Task: estimate the r2SCAN+rVV10 result for ZnBeTe2 (space group P3m1).
Answer: electron eff. mass (ab plane) 0.36 mₑ and effective electron mass in the c direction 0.46 mₑ

Q: What does r2SCAN+rVV10 shifted to the HSE06 gap give for tetragonal Rb$_2$YbI$_4$ (space group I4/mmm, No. 139)?
A: The index of refraction at 589 nm for light polarized perpendicular to the c-axis is 1.79 and the c-axis refractive index at 589 nm is 1.76.